{"compound": "C14H9NOS", "space_group": "#4", "method": "r2SCAN+rVV10", "volume [Å³/atom]": 10.6}
{"compound": "Ba6BiP2I3", "space_group": "C2/m", "method": "r2SCAN+rVV10", "volume [Å³/atom]": 42.0}
{"compound": "Eu1 H2 I2 O2 Sr1", "space_group": "#8", "method": "r2SCAN", "volume [Å³/atom]": 23.6}
{"compound": "Ca3Pd7Ge4 (calcium palladium germanide)", "space_group": "#12", "method": "r2SCAN", "volume [Å³/atom]": 17.9}